First-principles data

H at the (114)[1-10] Σ9 STGB of fcc Ir, interstitial occupancy, solute areal density of 0.8×10¹⁴ cm⁻² by DFT (r2SCAN) (remark: a lower structure may exist) → shortest H–Ir interatomic distance 1.74 angstrom, H solute Bader net charge -0.07 e, dilation normal to the GB plane relative to the clean GB 0.02 angstrom